Relaxed structures from a DFT study of N on P's site at the P core of the 90° Shockley partial in InP (F-43m)

They can include metastable forms and reference structures, such as a clean host or a free molecule. Learned potentials proposed many of the starting structures, and made any amorphous part.

The defect in the dipole's cell (In288NP287, net moment 2 μB), relaxed in r2SCAN:
576
Lattice="20.4103 -20.5032 0.021 22.9027 20.5032 -0.0398 0 0 16.707" pbc="T T T"
P 21.232 -17.528 0.016
P 16.282 -14.097 0.021
In 18.695 -13.243 0.015
P 11.419 -10.689 0.025
P 18.674 -10.68 0.009
P 21.134 -7.263 0
In 8.946 -6.411 0.019
In 30.67 -6.441 -0.005
P 8.854 -3.844 0.017
In 3.956 -3.004 0.01
P 3.572 -0.452 0.035
P 19.331 -0.445 -0.006
P 39.621 -0.432 0.013
In 1.123 0.421 0.001
In 8.174 0.435 0.043
P 36.883 2.951 0.014
In 39.288 3.84 -0.006
In 17.389 3.92 -0.009
P 31.899 6.326 0.023
P 24.6 6.407 -0.015
P 17.438 6.46 -0.002
In 27.031 7.235 -0.009
In 34.317 7.222 0
In 19.834 7.297 -0.013
P 19.833 9.847 -0.002
P 27.052 9.803 -0.009
In 29.475 10.643 0.008
In 15.03 10.692 0.024
In 22.232 10.696 -0.013
P 29.437 13.215 -0.012
P 22.172 13.253 -0.01
In 17.343 14.111 0.021
In 24.577 14.093 -0.017
P 24.45 16.653 -0.026
In 19.576 17.525 0.006
P 37.614 -3.845 0.072
In 33.016 -2.796 0.099
N 32.95 -0.704 0.073
In 37.145 0.378 0.079
In 31.907 3.737 0.061
P 14.965 13.236 0.079
In 14.557 0.601 0.199
In 12.05 0.633 1.427
P 12.742 -3.725 1.946
In 32.968 0.21 1.939
In 12.665 -6.319 2.04
In 29.642 -3.014 2.047
P 30.304 -0.538 2.02
P 22.958 -0.428 2.045
In 25.432 0.42 1.965
P 25.726 2.975 2.043
P 11.44 3.063 2.004
In 28.203 3.776 2.04
In 6.756 3.9 2.034
In 13.803 3.976 2.039
In 9.069 7.311 2.029
P 22.866 20.058 2.048
P 17.634 -17.506 2.114
In 20.035 -16.652 2.107
P 19.919 -14.096 2.099
P 27.095 -14.063 2.072
In 15.039 -13.266 2.112
In 22.318 -13.239 2.091
P 15.04 -10.683 2.099
P 22.287 -10.684 2.087
P 29.454 -10.661 2.068
In 31.864 -9.856 2.076
In 10.213 -9.803 2.119
In 17.464 -9.824 2.099
In 24.684 -9.817 2.082
P 17.515 -7.255 2.1
P 24.719 -7.267 2.078
P 31.834 -7.33 2.071
P 10.229 -7.207 2.104
In 19.944 -6.402 2.089
In 27.121 -6.41 2.07
P 27.236 -3.863 2.056
P 5.214 -3.844 2.109
P 20.096 -3.841 2.091
In 7.634 -2.971 2.138
In 22.53 -2.967 2.068
In 15.276 -2.946 2.063
In 36.399 -2.915 2.148
P 15.857 -0.446 2.142
P 35.831 -0.42 2.139
In 4.758 0.428 2.124
In 18.249 0.433 2.115
In 40.85 0.441 2.064
P 33.14 2.796 2.14
P 4.403 2.973 2.079
P 18.5 2.987 2.079
In 35.593 3.726 2.102
In 20.903 3.857 2.074
P 35.528 6.325 2.084
P 20.999 6.414 2.076
P 28.254 6.355 2.066
P 13.847 6.499 2.074
In 30.698 7.178 2.127
In 16.251 7.303 2.083
In 23.407 7.273 2.072
P 16.236 9.844 2.098
P 23.43 9.834 2.077
P 30.709 9.775 2.093
In 18.628 10.696 2.084
In 25.844 10.677 2.076
P 18.566 13.244 2.089
P 25.802 13.242 2.074
In 20.954 14.101 2.079
In 28.218 14.091 2.077
P 20.822 16.654 2.07
In 23.209 17.507 2.06
In 34.163 -6.34 2.163
P 7.223 -0.418 2.224
P 34.034 -3.789 2.254
P 12.185 -0.406 3.848
In 28.959 0.365 3.965
P 30.636 -4.057 4.139
In 26.105 -2.979 4.135
In 11.6 -2.914 4.095
P 26.513 -0.445 4.096
P 39.683 -0.42 4.149
In 37.224 0.433 4.07
P 14.912 2.985 4.115
P 7.922 3.122 4.149
In 24.519 3.843 4.13
In 10.309 3.977 4.096
P 10.268 6.503 4.117
In 27.043 7.25 4.146
P 21.236 -17.522 4.196
In 23.624 -16.655 4.187
P 16.297 -14.088 4.195
P 23.511 -14.105 4.181
In 18.708 -13.239 4.187
In 25.899 -13.241 4.17
P 11.418 -10.707 4.2
P 18.683 -10.679 4.182
P 25.857 -10.697 4.169
In 28.251 -9.853 4.159
In 13.827 -9.789 4.179
In 21.094 -9.825 4.176
P 21.14 -7.267 4.172
P 28.246 -7.322 4.161
P 13.856 -7.195 4.157
In 30.657 -6.562 4.17
In 16.307 -6.376 4.185
In 23.548 -6.398 4.163
In 9.018 -6.294 4.193
P 37.666 -3.855 4.173
P 16.425 -3.809 4.192
P 23.69 -3.844 4.155
P 9.048 -3.678 4.193
In 3.93 -3.015 4.189
In 18.898 -2.968 4.173
P 3.55 -0.465 4.173
P 19.344 -0.433 4.229
In 1.133 0.429 4.168
In 14.644 0.426 4.198
In 21.79 0.435 4.155
P 29.386 2.904 4.151
P 22.088 2.987 4.152
P 36.897 2.988 4.191
In 17.314 3.849 4.156
In 39.307 3.853 4.164
P 31.908 6.229 4.206
P 17.402 6.405 4.167
P 24.615 6.409 4.15
In 34.305 7.199 4.172
In 12.668 7.324 4.16
In 19.803 7.264 4.162
P 19.817 9.819 4.166
P 27.076 9.825 4.157
P 12.642 9.853 4.159
In 15.035 10.7 4.173
In 22.217 10.679 4.164
In 29.502 10.688 4.168
P 14.982 13.241 4.185
P 22.162 13.236 4.164
P 29.499 13.279 4.158
In 17.364 14.102 4.171
In 24.565 14.08 4.16
P 24.431 16.639 4.152
In 19.617 17.535 4.153
In 8.263 0.613 4.323
In 31.913 3.587 4.264
In 32.899 -3.019 4.445
P 32.261 -0.57 5.079
In 10.962 0.628 5.795
P 30.204 -0.647 5.948
P 29.452 -10.666 6.25
P 27.186 -3.896 6.242
In 29.586 -3.122 6.215
In 22.527 -2.974 6.24
P 36.206 -0.472 6.208
P 22.944 -0.436 6.242
In 25.373 0.446 6.19
In 40.876 0.443 6.226
P 18.478 2.984 6.246
P 25.699 2.993 6.228
P 11.434 3.085 6.19
In 20.895 3.845 6.234
In 28.156 3.824 6.203
In 13.853 3.887 6.227
P 13.837 6.433 6.232
P 20.995 6.406 6.247
P 28.24 6.389 6.24
In 9.07 7.301 6.216
In 23.407 7.261 6.238
P 23.427 9.823 6.249
In 25.843 10.663 6.245
P 18.569 13.224 6.247
P 25.796 13.229 6.245
In 28.212 14.074 6.241
P 20.826 16.651 6.241
In 23.214 17.509 6.243
P 22.9 20.066 6.233
P 17.625 -17.509 6.299
In 20.03 -16.657 6.289
P 19.914 -14.099 6.281
P 27.093 -14.063 6.269
In 15.071 -13.23 6.28
In 22.315 -13.245 6.273
P 15.052 -10.658 6.266
P 22.281 -10.69 6.268
In 31.857 -9.852 6.275
In 10.212 -9.804 6.282
In 17.477 -9.818 6.268
In 24.679 -9.826 6.257
P 17.525 -7.256 6.26
P 24.705 -7.277 6.256
P 31.848 -7.324 6.277
P 10.225 -7.208 6.281
In 34.237 -6.488 6.332
In 19.95 -6.403 6.258
In 27.108 -6.441 6.25
In 12.661 -6.324 6.265
P 5.202 -3.865 6.267
P 20.097 -3.846 6.251
P 12.729 -3.727 6.263
In 7.619 -2.984 6.261
In 36.516 -3.017 6.278
In 15.24 -2.922 6.297
P 7.06 -0.461 6.299
In 4.657 0.432 6.267
In 18.099 0.441 6.294
P 4.398 2.982 6.256
In 35.66 3.825 6.294
In 6.759 3.899 6.268
P 35.563 6.393 6.267
In 30.689 7.195 6.256
In 16.232 7.287 6.25
P 16.225 9.834 6.257
P 30.705 9.787 6.253
In 18.624 10.676 6.252
In 20.956 14.096 6.252
P 34.193 -3.958 6.412
P 15.618 -0.376 6.402
P 33.256 2.892 6.411
In 33.862 0.384 6.788
P 10.532 -0.476 8.065
In 29.11 0.412 8.116
P 26.61 -0.433 8.23
In 25.9 -13.203 8.349
P 25.877 -10.658 8.346
In 28.278 -9.809 8.337
P 28.302 -7.262 8.339
P 13.884 -7.233 8.334
In 23.541 -6.397 8.343
P 30.786 -3.872 8.333
P 16.47 -3.842 8.344
P 23.68 -3.839 8.335
In 11.274 -2.958 8.265
In 18.921 -2.983 8.343
In 26.091 -2.958 8.315
P 39.771 -0.451 8.339
P 19.324 -0.443 8.342
In 21.75 0.442 8.31
In 37.369 0.393 8.265
P 7.943 2.989 8.328
P 22.066 2.99 8.33
P 29.394 2.958 8.281
P 15.011 3.108 8.336
In 10.288 3.94 8.293
In 17.389 3.923 8.34
In 24.497 3.853 8.315
P 24.598 6.411 8.333
P 10.258 6.468 8.299
P 17.435 6.464 8.34
In 27.028 7.24 8.333
In 12.665 7.273 8.32
In 19.834 7.296 8.338
P 12.65 9.803 8.323
P 19.829 9.846 8.345
P 27.049 9.807 8.34
In 29.476 10.637 8.345
In 22.231 10.691 8.34
P 22.17 13.249 8.343
P 29.435 13.212 8.337
In 17.385 14.043 8.348
In 24.577 14.088 8.337
P 24.452 16.648 8.331
In 19.635 17.495 8.344
P 21.239 -17.526 8.377
In 23.625 -16.657 8.369
P 16.284 -14.093 8.376
P 23.521 -14.101 8.36
In 18.699 -13.241 8.369
P 11.415 -10.685 8.38
P 18.674 -10.679 8.362
In 13.836 -9.812 8.36
In 21.086 -9.823 8.355
P 21.13 -7.263 8.352
In 8.943 -6.41 8.372
In 16.327 -6.402 8.351
In 30.707 -6.426 8.356
P 37.69 -3.918 8.362
P 8.852 -3.844 8.371
In 3.959 -3.008 8.366
P 3.589 -0.455 8.399
In 1.149 0.424 8.379
In 8.17 0.432 8.398
P 36.894 2.934 8.378
In 31.881 3.755 8.414
In 39.298 3.848 8.355
P 31.887 6.339 8.371
In 34.309 7.227 8.352
In 15.045 10.648 8.363
P 15.001 13.185 8.405
In 33.197 -3.086 8.576
In 14.56 0.599 8.552
P 33.954 -0.632 9.24
In 12.052 0.629 9.78
P 35.99 -0.626 10.179
P 12.743 -3.723 10.3
P 29.991 -0.501 10.288
In 25.369 0.441 10.316
P 27.091 -14.069 10.426
In 22.316 -13.242 10.445
P 22.283 -10.687 10.44
P 29.446 -10.675 10.423
In 31.859 -9.895 10.427
In 24.681 -9.821 10.435
P 31.84 -7.369 10.425
P 24.713 -7.269 10.428
In 19.935 -6.407 10.441
In 27.114 -6.417 10.42
In 12.665 -6.316 10.395
P 27.212 -3.865 10.399
P 20.081 -3.845 10.442
In 22.509 -2.969 10.417
In 29.615 -3.043 10.406
In 15.277 -2.944 10.418
P 22.918 -0.428 10.396
In 40.858 0.441 10.449
P 4.403 2.969 10.437
P 18.5 2.992 10.432
P 25.705 2.986 10.396
P 11.441 3.059 10.356
In 35.537 3.693 10.447
In 28.173 3.801 10.397
In 6.756 3.894 10.389
In 20.904 3.858 10.429
In 13.805 3.97 10.392
P 35.506 6.3 10.433
P 20.997 6.417 10.432
P 28.242 6.373 10.42
P 13.848 6.493 10.426
In 9.065 7.298 10.383
In 16.255 7.29 10.437
In 23.408 7.27 10.428
P 23.426 9.832 10.434
P 30.704 9.793 10.443
In 18.632 10.68 10.443
In 25.843 10.673 10.432
P 25.799 13.239 10.432
In 20.96 14.089 10.439
In 28.217 14.086 10.429
P 20.832 16.643 10.439
In 23.218 17.501 10.423
P 22.869 20.053 10.419
P 17.636 -17.512 10.474
In 20.038 -16.654 10.466
P 19.916 -14.1 10.455
In 15.022 -13.282 10.463
P 15.031 -10.696 10.453
In 10.212 -9.797 10.472
In 17.456 -9.833 10.452
P 17.508 -7.262 10.453
P 10.228 -7.202 10.457
In 34.224 -6.547 10.546
P 5.212 -3.848 10.467
In 36.51 -3.139 10.471
In 7.633 -2.974 10.494
P 15.862 -0.444 10.497
In 4.758 0.424 10.492
In 18.255 0.436 10.47
In 30.681 7.204 10.469
P 16.239 9.828 10.456
P 18.572 13.228 10.453
P 7.224 -0.421 10.584
P 33.023 2.874 10.562
P 34.164 -4.023 10.694
In 32.303 0.402 10.886
P 12.19 -0.406 12.203
In 11.602 -2.913 12.449
In 28.809 0.405 12.35
In 10.309 3.969 12.45
In 23.623 -16.659 12.543
P 16.274 -14.115 12.546
P 23.506 -14.11 12.535
In 18.69 -13.257 12.541
In 25.894 -13.248 12.525
P 18.671 -10.694 12.535
P 25.849 -10.704 12.522
In 28.243 -9.866 12.513
In 13.827 -9.789 12.533
In 21.083 -9.836 12.529
P 21.128 -7.277 12.524
P 28.232 -7.335 12.51
P 13.856 -7.196 12.511
In 30.647 -6.601 12.514
In 16.307 -6.378 12.54
In 23.535 -6.406 12.514
In 9.019 -6.293 12.548
P 30.617 -4.092 12.472
P 23.664 -3.851 12.502
P 16.425 -3.81 12.547
P 9.049 -3.677 12.548
In 3.926 -3.019 12.549
In 18.897 -2.968 12.531
In 26.072 -2.988 12.482
P 3.536 -0.469 12.537
P 26.414 -0.443 12.457
P 39.559 -0.438 12.461
In 1.113 0.422 12.548
In 21.793 0.435 12.528
In 37.057 0.405 12.463
P 29.353 2.925 12.509
P 14.914 2.986 12.471
P 22.086 2.986 12.511
P 36.847 2.957 12.523
P 7.923 3.116 12.503
In 17.317 3.848 12.514
In 24.516 3.841 12.499
In 39.279 3.824 12.51
P 17.402 6.405 12.529
P 24.614 6.407 12.51
P 10.266 6.494 12.47
In 27.043 7.247 12.515
In 34.305 7.205 12.527
In 12.667 7.308 12.515
In 19.803 7.266 12.523
P 12.642 9.835 12.515
P 19.813 9.822 12.535
P 27.074 9.823 12.516
In 22.215 10.678 12.525
In 29.497 10.693 12.525
P 22.157 13.237 12.533
P 29.499 13.282 12.513
In 17.375 14.065 12.55
In 24.562 14.079 12.52
P 24.425 16.638 12.52
In 19.618 17.526 12.517
P 21.236 -17.528 12.555
P 11.418 -10.703 12.552
P 37.681 -3.889 12.588
P 19.347 -0.433 12.588
In 14.649 0.426 12.555
P 31.878 6.318 12.581
In 15.048 10.642 12.556
P 15.008 13.172 12.61
In 32.913 -3.145 12.748
In 8.268 0.609 12.679
In 31.857 3.727 12.669
P 32.2 -0.669 13.269
In 10.966 0.628 14.149
P 30.171 -0.669 14.217
In 29.558 -3.155 14.548
P 11.435 3.085 14.545
P 17.604 -17.521 14.642
In 20.015 -16.67 14.637
P 19.901 -14.111 14.632
P 27.091 -14.067 14.622
In 22.304 -13.254 14.625
In 15.057 -13.248 14.636
P 15.046 -10.671 14.618
P 22.271 -10.698 14.62
P 29.448 -10.674 14.602
In 31.853 -9.862 14.625
In 10.214 -9.802 14.639
In 17.471 -9.826 14.622
In 24.669 -9.834 14.609
P 17.523 -7.262 14.613
P 24.691 -7.285 14.605
P 31.83 -7.337 14.628
P 10.227 -7.207 14.635
In 19.949 -6.407 14.614
In 27.093 -6.448 14.6
In 12.663 -6.323 14.619
P 5.204 -3.865 14.623
P 27.154 -3.903 14.578
P 20.099 -3.85 14.607
P 12.732 -3.726 14.617
In 7.621 -2.984 14.616
In 22.53 -2.977 14.605
P 36.08 -0.482 14.616
P 22.954 -0.44 14.615
In 4.658 0.43 14.621
In 25.389 0.437 14.613
In 40.742 0.42 14.59
P 4.4 2.979 14.61
P 18.48 2.983 14.604
P 25.697 2.987 14.598
In 20.896 3.844 14.595
In 28.156 3.804 14.598
In 35.606 3.788 14.649
In 6.76 3.897 14.621
In 13.854 3.887 14.583
P 13.838 6.433 14.592
P 20.996 6.405 14.605
P 28.239 6.377 14.609
P 35.55 6.366 14.614
In 9.068 7.296 14.568
In 16.235 7.279 14.62
In 23.408 7.259 14.598
P 16.229 9.824 14.65
P 23.429 9.822 14.607
P 30.7 9.809 14.62
In 18.621 10.687 14.624
In 25.844 10.662 14.604
P 18.558 13.239 14.648
P 25.798 13.228 14.602
In 20.945 14.107 14.618
In 28.213 14.073 14.598
P 20.802 16.665 14.622
In 23.193 17.517 14.605
P 22.81 20.067 14.584
In 34.205 -6.47 14.703
In 36.46 -3.016 14.657
In 15.242 -2.922 14.653
P 7.06 -0.462 14.654
In 18.103 0.439 14.654
P 33.207 2.847 14.736
In 30.672 7.226 14.651
P 34.134 -3.94 14.793
P 15.621 -0.376 14.76
In 33.663 0.289 15.106
P 10.535 -0.476 16.418
In 11.275 -2.958 16.619
P 26.717 -0.444 16.604
In 29.314 0.33 16.571
P 29.433 2.912 16.645
In 10.289 3.945 16.647
In 23.619 -16.661 16.719
P 23.515 -14.106 16.711
In 25.894 -13.21 16.701
P 25.867 -10.668 16.698
In 13.838 -9.812 16.712
In 21.086 -9.823 16.709
In 28.266 -9.821 16.689
P 28.273 -7.282 16.688
P 13.887 -7.233 16.687
In 16.329 -6.402 16.705
In 23.546 -6.396 16.7
P 30.719 -3.914 16.658
P 16.475 -3.843 16.699
P 23.698 -3.838 16.692
In 18.927 -2.985 16.701
In 26.115 -2.952 16.681
In 21.759 0.436 16.681
P 7.946 2.992 16.682
P 22.069 2.986 16.688
P 15.011 3.109 16.692
In 24.5 3.849 16.684
P 10.26 6.474 16.653
In 12.665 7.285 16.676
P 12.646 9.816 16.682
